Relaxed structures from a DFT study of an O vacancy near the interface of Al2O3 on cation-terminated In0.5Ga0.5As(001)

They can include metastable forms and reference structures, such as a clean host or a free molecule. Learned potentials proposed many of the starting structures, and made any amorphous part.

A reaction's end (Al58As48Ga28H4In28O97), relaxed in r2SCAN:
263
Lattice="11.849 0 0 0 11.7451 0 0.4268 0.5867 31.418" pbc="T T T"
In 6.54 5.632 0.027
In 0.47 0.119 0.066
Ga 9.108 3.137 0.106
O 7.891 10.606 0.132
Ga 2.673 3.311 0.243
In 11.442 6.615 0.28
In 6.147 0.073 0.457
Ga 2.923 9.183 0.869
Ga 8.988 9.287 0.854
As 4.399 4.745 1.52
As 7.665 1.817 1.667
As 10.275 4.717 1.666
As 1.697 1.672 1.832
As 1.565 7.476 1.836
As 7.552 7.475 1.751
As 10.565 10.786 1.893
As 4.444 10.64 2.014
In 0.071 3.228 3.125
In 5.943 3.279 3.083
Ga 9.041 0.374 3.232
Ga 3.127 6.09 3.193
Ga 8.905 6.082 3.248
In 6.022 8.972 3.288
In 0.102 9.123 3.324
Ga 3.028 0.358 3.401
As 1.715 4.643 4.638
As 7.661 10.547 4.631
As 4.485 1.807 4.725
As 10.334 1.847 4.719
As 7.545 4.637 4.699
As 4.359 7.599 4.736
As 10.32 7.578 4.681
As 1.71 10.555 4.799
In 6.062 0.253 6.137
In 0.123 6.134 6.12
Ga 8.984 9.081 6.137
In 11.914 0.32 6.169
Ga 3.065 3.227 6.163
Ga 8.948 3.236 6.188
In 6.002 6.146 6.176
Ga 3.054 9.088 6.232
As 7.619 1.734 7.647
As 1.698 1.764 7.634
As 4.41 4.681 7.648
As 10.353 4.692 7.619
As 1.679 7.605 7.647
As 7.611 7.636 7.623
As 4.448 10.564 7.642
As 10.333 10.553 7.617
Ga 3.064 0.286 9.086
Ga 8.986 0.266 9.102
In 6.019 3.214 9.107
In 11.936 3.219 9.108
Ga 3.053 6.145 9.098
Ga 8.996 6.168 9.071
In 6.019 9.088 9.121
In 11.92 9.084 9.095
As 7.638 4.706 10.546
As 1.676 10.564 10.54
As 4.421 1.747 10.57
As 10.355 1.726 10.577
As 1.674 4.715 10.569
As 4.429 7.582 10.572
As 10.351 7.596 10.579
As 7.628 10.548 10.581
In 6.06 0.314 12.036
Ga 3.045 3.24 11.992
Ga 9 3.238 12.008
Ga 8.975 9.05 12.029
Ga 3.019 9.056 11.965
In 11.95 0.261 12.066
In 6.066 6.155 12.065
In 11.951 6.157 12.093
As 4.408 10.513 13.363
As 1.672 1.826 13.474
As 7.644 1.824 13.497
As 10.368 4.649 13.546
As 4.439 4.662 13.476
As 10.33 10.495 13.494
As 7.664 7.599 13.574
As 1.679 7.671 13.551
Ga 3.082 0.28 14.746
Ga 9.004 0.292 14.887
Ga 3.088 6.146 14.903
In 6.009 9.153 14.901
In 5.982 3.204 15.017
In 11.939 3.211 15.092
Ga 9.033 6.082 15.06
In 11.822 9.019 15.076
As 1.617 10.738 16.228
As 4.51 1.47 16.333
As 7.483 10.774 16.319
As 1.825 4.692 16.43
As 4.516 7.574 16.376
As 10.384 1.581 16.495
As 7.665 4.55 16.529
As 10.403 7.443 16.673
Ga 2.929 9.083 17.398
Ga 8.774 9.107 17.499
Ga 3.088 2.908 17.633
In 6.43 6.445 17.794
Ga 8.89 2.814 17.994
In 0.432 0.527 18.058
O 1.553 8.033 18.146
In 0.594 6.166 18.214
In 6.094 0.411 18.288
O 7.368 8.182 18.377
O 1.602 2.201 18.595
O 7.875 1.488 18.919
O 4.356 3.345 18.936
H 9.683 3.673 19.01
O 2.851 10.037 19.095
O 8.795 10.124 19.145
O 3.377 6.027 19.506
O 4.338 0.722 19.594
Al 1.398 9.02 19.583
O 5.757 10.279 19.68
O 0.682 4.733 19.811
Al 4.597 4.85 19.785
H 9.029 5.645 19.766
O 6.078 5.852 19.787
H 9.042 6.389 19.751
Al 7.237 9.303 19.759
O 11.521 9.149 19.89
O 11.739 11.631 19.979
Al 1.159 3.054 20.088
Al 10.238 10.561 20.157
Al 4.071 10.811 20.156
Al 4.4 2.264 20.579
Al 8.064 1.467 20.741
O 11.495 2.471 20.782
O 6.311 2.196 20.89
Al 3.124 6.82 20.996
O 2.263 8.321 20.954
O 9.632 0.465 21.097
O 2.622 2.971 21.081
Al 0.409 5.765 21.23
O 7.228 8.223 21.197
O 4.798 4.029 21.364
Al 6.23 6.723 21.36
O 8.614 3.093 21.477
Al 11.069 8.281 21.452
O 9.654 9.526 21.472
Al 11.47 0.823 21.62
O 3.229 10.619 21.805
Al 10.349 3.29 21.914
Al 6.74 3.691 21.895
O 7.393 11.925 21.913
O 2.151 5.697 22.007
O 4.583 6.952 21.978
O 4.339 1.199 22.164
O 10.981 4.922 22.205
O 1.289 0.924 22.382
Al 3.07 4.109 22.438
O 6.966 5.443 22.351
O 9.888 7.376 22.524
Al 8.508 8.561 22.518
Al 2.192 9.259 22.484
Al 6.026 1.092 22.594
O 0.383 9.073 22.582
Al 9.022 11.487 22.809
Al 2.911 12.11 22.828
O 10.902 11.455 23.05
O 11.053 2.331 23.236
O 6.562 2.699 23.346
Al 10.314 5.993 23.497
O 1.634 3.75 23.616
O 2.918 8.118 23.647
O 4.185 4.76 23.686
O 8.562 9.972 23.688
Al 1.072 2.064 23.785
Al 3.817 6.562 23.794
O 7.604 7.69 23.845
O 8.87 1.174 23.94
Al 11.852 10.257 23.862
Al 7.314 5.98 24.04
O 1.842 10.36 24.093
O 8.976 5.163 24.249
O 6.202 0.46 24.365
O 2.831 1.304 24.355
O 11.772 6.351 24.455
Al 7.362 1.779 24.593
Al 1.208 5.104 24.732
O 5.28 6.799 24.75
Al 10.344 1.678 24.888
Al 8.185 8.94 25.113
Al 2.432 8.991 25.113
O 12.12 1.44 25.226
Al 5.054 4.688 25.245
O 6.82 4.792 25.253
O 2.655 5.937 25.257
O 11.039 9.56 25.254
O 6.364 9.543 25.4
O 9.482 7.568 25.568
Al 8.555 4.135 25.719
Al 11.419 7.769 25.711
O 10.259 3.351 25.783
Al 6.095 11.229 25.846
Al 3.718 1.479 25.881
Al 5.411 8.153 25.901
O 4.644 3.048 25.964
O 7.846 2.515 26.068
O 1.265 8.314 26.216
O 3.749 8.758 26.24
O 9.769 0.496 26.267
O 1.055 4.301 26.316
O 4.592 11.814 26.531
O 8.602 9.701 26.709
Al 10.297 10.507 26.711
Al 0.762 1.048 26.84
O 4.55 5.369 26.923
Al 2.639 5.105 27.027
O 2.415 1.494 27.122
Al 11.437 3.664 27.094
Al 9.39 6.648 27.067
O 11.154 6.567 27.061
O 6.583 7.473 27.094
O 12.115 11.175 27.072
O 6.965 12.046 27.204
O 8.745 5.033 27.264
Al 8.479 1.269 27.362
Al 2.617 8.094 27.612
Al 4.879 3.666 27.736
O 11.569 2.066 27.871
O 1.933 6.451 27.991
Al 7.639 8.834 28.046
Al 5.613 6.332 28.144
O 3.124 3.809 28.217
O 10.833 9.45 28.221
O 4.177 7.559 28.432
Al 5.434 12.102 28.352
O 4.934 2.09 28.464
O 8.823 2.655 28.542
O 6.289 4.611 28.485
Al 12.123 6.203 28.456
O 8.873 7.458 28.479
O 6.067 9.712 28.455
Al 12.222 10.415 28.629
Al 8.033 4.21 28.729
O 11.762 4.492 28.692
O 1.97 9.523 28.701
Al 3.101 1.954 28.757
O 9.252 12.037 28.812
O 3.729 11.9 29.144
Al 10.566 1.412 29.227
Al 5.205 8.567 29.446
Al 10.002 8.472 29.469
O 8.445 9.496 29.533
O 11.443 7.18 29.688
O 11.756 11.773 29.728
O 6.201 7.116 29.758
Al 3.036 10.476 29.77
Al 8.087 11.157 29.79
O 6.534 12.032 29.833
O 1.738 2.129 29.919
Al 0.652 3.533 30.023
O 8.341 4.744 30.442
O 10.904 2.675 30.573
O 4.191 9.386 30.599
H 4.145 3.254 30.695
O 1.501 4.649 31.071
O 10.471 8.817 31.188
O 2.149 10.787 31.256

A reaction's end (Al58As48Ga28H4In28O97), relaxed in r2SCAN:
263
Lattice="11.849 0 0 0 11.7451 0 0.4268 0.5867 31.418" pbc="T T T"
In 6.556 5.65 0.044
In 0.472 0.123 0.09
Ga 9.116 3.148 0.113
O 7.901 10.615 0.131
Ga 2.689 3.325 0.252
In 11.44 6.633 0.284
In 6.154 0.085 0.46
Ga 2.926 9.204 0.882
Ga 8.996 9.297 0.863
As 4.4 4.767 1.508
As 7.665 1.835 1.66
As 10.276 4.732 1.661
As 1.695 1.695 1.83
As 1.563 7.494 1.83
As 7.553 7.496 1.752
As 10.564 10.801 1.897
As 4.445 10.664 2.015
In 0.068 3.245 3.133
In 5.937 3.297 3.08
Ga 9.037 0.394 3.233
Ga 3.121 6.107 3.19
Ga 8.901 6.1 3.248
In 6.017 8.991 3.294
In 0.1 9.137 3.33
Ga 3.022 0.379 3.402
As 1.709 4.665 4.63
As 7.653 10.571 4.621
As 4.476 1.831 4.714
As 10.324 1.868 4.713
As 7.534 4.66 4.686
As 4.348 7.617 4.726
As 10.308 7.6 4.67
As 1.702 10.579 4.791
In 6.049 0.275 6.128
In 0.107 6.156 6.109
Ga 8.971 9.105 6.131
In 11.904 0.341 6.168
Ga 3.056 3.248 6.159
Ga 8.935 3.26 6.18
In 5.99 6.164 6.173
Ga 3.039 9.108 6.225
As 1.685 1.79 7.62
As 7.599 1.764 7.625
As 4.395 4.702 7.637
As 10.335 4.722 7.598
As 1.651 7.632 7.627
As 7.593 7.664 7.606
As 4.43 10.587 7.62
As 10.316 10.577 7.603
Ga 3.045 0.304 9.076
Ga 8.966 0.3 9.081
In 6.004 3.236 9.103
In 11.922 3.254 9.09
Ga 3.021 6.167 9.077
Ga 8.976 6.195 9.058
In 5.993 9.111 9.107
In 11.896 9.11 9.091
As 10.329 1.771 10.539
As 7.618 4.737 10.527
As 4.381 7.613 10.532
As 1.651 10.592 10.526
As 7.599 10.586 10.544
As 4.399 1.765 10.55
As 1.655 4.739 10.555
As 10.324 7.623 10.565
In 6.038 0.335 12.024
In 11.924 0.319 12.031
Ga 3.023 3.252 11.983
Ga 8.994 3.281 11.992
In 5.998 6.173 12.017
Ga 2.975 9.064 11.958
Ga 8.935 9.092 11.999
In 11.929 6.187 12.083
As 4.367 10.54 13.335
As 10.298 10.559 13.431
As 1.638 1.857 13.467
As 7.625 1.862 13.463
As 4.404 4.68 13.456
As 10.357 4.679 13.537
As 7.573 7.643 13.493
As 1.655 7.681 13.556
Ga 3.053 0.304 14.733
Ga 8.987 0.335 14.849
Ga 3.005 6.085 14.936
In 5.93 9.159 14.881
In 5.967 3.24 14.983
Ga 8.996 6.193 14.957
In 11.767 9.075 15.014
In 11.989 3.31 15.123
As 1.623 10.722 16.219
As 4.484 1.519 16.305
As 7.425 10.815 16.256
As 4.458 7.555 16.355
As 10.388 1.622 16.452
As 7.685 4.577 16.46
As 10.316 7.537 16.545
As 1.742 4.792 16.598
Ga 2.817 8.98 17.412
Ga 8.708 9.127 17.373
Ga 3.069 2.972 17.593
In 6.425 6.451 17.709
Ga 8.887 2.838 17.948
In 0.446 0.558 17.986
O 1.42 7.995 18.146
In 6.077 0.406 18.191
O 7.336 8.19 18.31
In 11.969 6.093 18.541
O 1.662 2.173 18.654
O 7.867 1.485 18.874
O 4.367 3.292 18.962
H 9.666 3.667 19.004
O 8.788 10.09 19.105
O 2.826 9.913 19.158
O 3.483 5.997 19.531
O 4.339 0.648 19.561
Al 1.348 8.924 19.6
Al 4.703 4.822 19.723
O 6.177 5.822 19.743
Al 7.225 9.275 19.7
O 5.74 10.216 19.689
H 9.384 6.081 19.82
O 11.738 11.57 19.914
H 8.667 5.933 19.971
O 11.481 9.062 20.066
Al 10.174 10.623 20.084
Al 4.068 10.741 20.133
Al 1.304 2.97 20.173
O 1.047 4.669 20.343
Al 4.475 2.158 20.525
Al 8.076 1.44 20.678
O 11.56 2.461 20.812
O 6.335 2.144 20.88
O 9.669 0.514 21.031
Al 3.182 6.796 20.986
O 2.104 8.163 21.026
O 2.786 2.858 21.211
O 7.268 8.211 21.168
O 4.949 4.048 21.338
Al 6.28 6.698 21.311
O 8.618 3.081 21.447
Al 11.492 0.779 21.547
O 9.549 9.741 21.544
Al 10.957 8.635 21.677
O 3.191 10.576 21.789
Al 10.334 3.274 21.894
Al 6.824 3.663 21.874
O 7.45 11.883 21.87
Al 0.856 4.941 22.013
O 4.658 6.992 21.952
O 4.406 1.085 22.16
O 10.951 4.938 22.276
O 7.015 5.433 22.341
O 2.49 5.716 22.28
O 1.29 0.915 22.362
Al 3.467 4.045 22.382
O 9.921 7.465 22.485
Al 8.424 8.591 22.532
Al 2.212 9.221 22.492
Al 6.09 1.034 22.572
O 0.407 9.095 22.743
Al 9.06 11.425 22.755
Al 2.92 12.104 22.826
O 10.947 11.44 23.003
O 11.035 2.35 23.245
O 6.613 2.665 23.318
O 1.379 3.899 23.482
Al 10.286 6.071 23.511
Al 1.027 2.083 23.741
Al 3.779 6.493 23.746
O 2.952 8.125 23.677
O 8.552 9.964 23.725
O 4.295 4.665 23.757
O 8.908 1.119 23.91
O 7.607 7.676 23.858
Al 7.295 5.967 24.038
Al 11.942 10.385 23.965
O 1.934 10.437 24.136
O 2.818 1.477 24.285
O 8.981 5.201 24.262
O 6.256 12.17 24.338
O 11.799 6.397 24.418
Al 7.411 1.742 24.565
O 5.257 6.753 24.741
Al 1.167 5.141 24.841
Al 10.337 1.676 24.887
Al 8.185 8.943 25.134
Al 2.494 9.024 25.131
O 12.124 1.385 25.188
Al 5.098 4.723 25.321
O 6.854 4.801 25.289
O 2.677 5.872 25.267
O 11.064 9.626 25.283
O 6.361 9.529 25.398
O 9.531 7.59 25.54
Al 8.573 4.139 25.72
Al 11.448 7.837 25.721
O 10.284 3.359 25.774
Al 6.088 11.226 25.828
Al 3.716 1.534 25.852
Al 5.421 8.123 25.882
O 7.883 2.504 26.028
O 4.668 3.074 26.009
O 1.299 8.337 26.201
O 9.771 0.507 26.275
O 1.061 4.26 26.348
O 3.782 8.741 26.27
O 4.573 11.839 26.453
O 8.604 9.701 26.719
Al 10.289 10.531 26.741
Al 0.767 1.059 26.831
O 4.561 5.389 26.971
O 11.194 6.583 27.035
Al 9.424 6.659 27.046
O 2.418 1.525 27.093
Al 11.414 3.66 27.125
Al 2.669 5.091 27.063
O 6.589 7.465 27.086
O 12.133 11.191 27.092
O 6.951 12.052 27.189
O 8.789 5.04 27.262
Al 8.471 1.278 27.365
Al 2.642 8.094 27.636
Al 4.899 3.666 27.782
O 11.561 2.057 27.865
O 1.94 6.451 27.98
Al 7.637 8.831 28.052
O 3.14 3.806 28.241
Al 5.629 6.35 28.176
O 10.841 9.458 28.218
O 6.065 9.719 28.443
Al 5.445 12.098 28.357
O 4.942 2.082 28.484
O 8.796 2.666 28.522
O 6.308 4.625 28.5
Al 12.131 6.21 28.462
O 8.894 7.469 28.452
O 4.183 7.558 28.477
Al 12.236 10.415 28.642
Al 8.052 4.233 28.738
O 11.758 4.5 28.7
O 1.978 9.514 28.709
Al 3.103 1.943 28.752
O 9.255 12.042 28.807
O 3.726 11.883 29.098
Al 10.593 1.385 29.242
Al 10.006 8.479 29.469
Al 5.22 8.585 29.465
O 8.447 9.497 29.529
O 11.448 7.194 29.68
O 11.759 11.76 29.743
O 6.245 7.149 29.757
Al 3.045 10.476 29.775
Al 8.095 11.159 29.798
O 6.54 12.025 29.83
O 1.729 2.116 29.896
Al 0.659 3.53 30.031
O 8.365 4.768 30.439
O 10.907 2.672 30.563
O 4.208 9.408 30.61
H 4.141 3.239 30.699
O 1.518 4.653 31.053
O 10.475 8.833 31.18
O 2.159 10.803 31.25

A reaction's end (Al58As48Ga28H4In28O97), relaxed in r2SCAN:
263
Lattice="11.849 0 0 0 11.7451 0 0.4268 0.5867 31.418" pbc="T T T"
In 6.555 5.647 0.044
In 0.462 0.123 0.086
Ga 9.115 3.147 0.117
O 7.899 10.613 0.129
Ga 2.685 3.323 0.251
In 11.438 6.631 0.285
In 6.153 0.083 0.459
Ga 2.921 9.204 0.881
Ga 8.995 9.296 0.861
As 4.398 4.765 1.506
As 7.663 1.834 1.66
As 10.276 4.731 1.663
As 1.691 1.692 1.828
As 1.561 7.494 1.83
As 7.552 7.494 1.751
As 10.561 10.799 1.898
As 4.442 10.663 2.013
In 0.067 3.243 3.133
In 5.936 3.296 3.079
Ga 9.035 0.392 3.233
Ga 3.121 6.107 3.188
Ga 8.901 6.099 3.249
In 6.016 8.989 3.292
In 0.099 9.136 3.33
Ga 3.02 0.378 3.4
As 1.71 4.663 4.628
As 7.652 10.569 4.62
As 4.475 1.829 4.712
As 10.324 1.866 4.713
As 7.533 4.658 4.686
As 4.348 7.615 4.725
As 10.307 7.598 4.67
As 1.702 10.577 4.79
In 6.049 0.273 6.128
In 0.109 6.154 6.108
Ga 8.971 9.103 6.131
In 11.905 0.339 6.168
Ga 3.057 3.246 6.158
Ga 8.935 3.259 6.179
In 5.991 6.163 6.172
Ga 3.04 9.106 6.224
As 1.686 1.788 7.62
As 7.6 1.761 7.625
As 4.397 4.7 7.636
As 10.338 4.72 7.598
As 1.653 7.63 7.627
As 7.594 7.662 7.606
As 4.432 10.585 7.62
As 10.317 10.574 7.602
Ga 3.047 0.301 9.075
Ga 8.968 0.298 9.08
In 6.006 3.234 9.103
In 11.923 3.252 9.09
Ga 3.023 6.164 9.076
Ga 8.979 6.193 9.057
In 5.996 9.109 9.107
In 11.899 9.108 9.091
As 10.331 1.769 10.539
As 7.623 4.735 10.526
As 4.384 7.611 10.531
As 1.653 10.589 10.525
As 7.602 10.584 10.544
As 4.402 1.763 10.55
As 1.657 4.737 10.555
As 10.326 7.622 10.566
In 6.041 0.333 12.024
In 11.926 0.315 12.03
Ga 3.026 3.249 11.981
Ga 8.997 3.279 11.992
In 6.004 6.171 12.014
Ga 2.978 9.062 11.958
Ga 8.938 9.091 12
In 11.933 6.186 12.083
As 4.369 10.538 13.334
As 10.3 10.558 13.434
As 1.639 1.854 13.466
As 7.628 1.86 13.464
As 4.409 4.678 13.452
As 10.36 4.678 13.537
As 7.575 7.642 13.493
As 1.659 7.679 13.556
Ga 3.053 0.302 14.732
Ga 8.989 0.335 14.853
Ga 3.011 6.081 14.933
In 5.932 9.158 14.881
In 5.966 3.236 14.981
Ga 9 6.193 14.957
In 11.769 9.071 15.016
In 11.993 3.31 15.122
As 1.623 10.723 16.219
As 4.483 1.516 16.304
As 7.425 10.815 16.258
As 4.459 7.556 16.356
As 10.389 1.628 16.457
As 7.682 4.577 16.456
As 10.317 7.536 16.55
As 1.749 4.79 16.595
Ga 2.816 8.98 17.412
Ga 8.708 9.127 17.373
Ga 3.067 2.968 17.592
In 6.423 6.448 17.711
Ga 8.881 2.846 17.948
In 0.444 0.557 17.988
O 1.418 7.996 18.145
In 6.076 0.408 18.191
O 7.343 8.183 18.316
In 11.968 6.083 18.538
O 1.659 2.173 18.655
O 7.868 1.49 18.874
O 4.363 3.289 18.962
H 9.648 3.687 19.007
O 8.786 10.09 19.107
O 2.824 9.912 19.159
O 3.47 5.992 19.533
O 4.34 0.646 19.563
Al 1.346 8.922 19.6
Al 4.693 4.82 19.723
O 6.163 5.819 19.739
Al 7.223 9.275 19.7
O 5.737 10.211 19.691
H 8.997 5.683 19.878
H 8.903 6.42 19.887
O 11.736 11.567 19.916
O 11.478 9.058 20.067
Al 10.172 10.622 20.085
Al 4.067 10.739 20.133
Al 1.3 2.969 20.175
O 1.042 4.668 20.349
Al 4.472 2.157 20.526
Al 8.074 1.441 20.678
O 11.556 2.459 20.811
O 6.334 2.144 20.88
O 9.667 0.513 21.033
Al 3.179 6.795 20.987
O 2.101 8.162 21.027
O 2.782 2.856 21.211
O 7.271 8.206 21.166
O 4.943 4.045 21.339
Al 6.28 6.692 21.306
O 8.617 3.084 21.445
Al 11.49 0.777 21.549
O 9.548 9.741 21.546
Al 10.957 8.636 21.68
O 3.19 10.575 21.791
Al 10.334 3.272 21.896
Al 6.82 3.663 21.875
O 4.657 6.989 21.949
O 7.448 11.882 21.869
Al 0.852 4.943 22.018
O 4.405 1.085 22.161
O 10.947 4.937 22.278
O 7.011 5.431 22.342
O 2.487 5.717 22.283
O 1.288 0.912 22.363
Al 3.462 4.042 22.384
O 9.92 7.464 22.485
Al 8.422 8.59 22.533
Al 2.211 9.22 22.493
Al 6.088 1.034 22.572
O 0.407 9.095 22.746
Al 9.057 11.425 22.755
Al 2.918 12.103 22.825
O 10.944 11.439 23.006
O 11.035 2.347 23.245
O 6.611 2.664 23.319
O 1.377 3.897 23.483
Al 10.282 6.071 23.514
Al 1.027 2.081 23.743
Al 3.779 6.491 23.745
O 2.953 8.124 23.677
O 8.55 9.964 23.726
O 4.293 4.662 23.758
O 8.905 1.121 23.91
O 7.606 7.676 23.859
Al 7.286 5.967 24.039
Al 11.941 10.385 23.968
O 1.933 10.436 24.138
O 2.816 1.477 24.285
O 8.976 5.202 24.263
O 6.254 12.169 24.337
O 11.798 6.395 24.417
Al 7.407 1.741 24.567
O 5.26 6.75 24.738
Al 1.167 5.141 24.842
Al 10.336 1.673 24.885
Al 8.184 8.942 25.135
Al 2.493 9.022 25.131
O 12.122 1.381 25.188
Al 5.096 4.717 25.321
O 6.852 4.797 25.289
O 2.677 5.872 25.268
O 11.062 9.625 25.285
O 6.359 9.527 25.398
O 9.53 7.588 25.54
Al 8.571 4.137 25.718
Al 11.447 7.836 25.722
O 10.282 3.356 25.771
Al 6.083 11.223 25.826
Al 3.713 1.531 25.852
Al 5.42 8.12 25.882
O 7.88 2.502 26.032
O 4.667 3.069 26.009
O 1.298 8.335 26.201
O 9.768 0.503 26.271
O 1.059 4.259 26.348
O 3.781 8.738 26.27
O 4.568 11.835 26.451
O 8.602 9.698 26.72
Al 10.287 10.529 26.744
Al 0.763 1.058 26.833
O 4.561 5.385 26.971
O 11.193 6.58 27.035
Al 9.424 6.655 27.045
O 2.414 1.523 27.093
Al 11.411 3.659 27.123
Al 2.668 5.09 27.064
O 6.589 7.461 27.085
O 12.129 11.189 27.094
O 6.946 12.049 27.187
O 8.792 5.034 27.263
Al 8.469 1.27 27.361
Al 2.639 8.093 27.636
Al 4.899 3.662 27.782
O 11.557 2.057 27.863
O 1.938 6.449 27.981
Al 7.635 8.826 28.053
O 3.14 3.804 28.241
Al 5.63 6.346 28.176
O 10.839 9.455 28.22
O 6.064 9.715 28.444
Al 5.442 12.095 28.356
O 4.941 2.078 28.484
O 8.812 2.658 28.525
O 6.312 4.619 28.498
Al 12.129 6.207 28.462
O 8.893 7.465 28.451
O 4.181 7.554 28.476
Al 12.229 10.417 28.646
Al 8.057 4.226 28.738
O 11.755 4.498 28.698
O 1.973 9.513 28.709
Al 3.1 1.942 28.752
O 9.249 12.032 28.8
O 3.724 11.88 29.096
Al 10.574 1.395 29.236
Al 10.004 8.475 29.469
Al 5.217 8.581 29.464
O 8.443 9.49 29.532
O 11.444 7.19 29.681
O 11.748 11.765 29.741
O 6.243 7.145 29.756
Al 3.041 10.474 29.773
Al 8.091 11.152 29.796
O 6.538 12.022 29.829
O 1.726 2.114 29.895
Al 0.655 3.527 30.03
O 8.365 4.763 30.439
O 10.903 2.673 30.564
O 4.204 9.405 30.608
H 4.137 3.236 30.697
O 1.515 4.652 31.051
O 10.476 8.832 31.18
O 2.153 10.804 31.247
